compound	system	theory	remark	closest N(ads)–Ir(surf) contact [Å]	N–N bond length in the adsorbate [Å]
N<sub>2</sub> adsorbed on F-precovered Ir(211) with 11.0 F atoms per nm²	simulation cell of 1.09 nm² in the surface plane	rev-vdW-DF2	the layer rearranges into a higher form than its reference, and a lower one may exist	1.99	1.11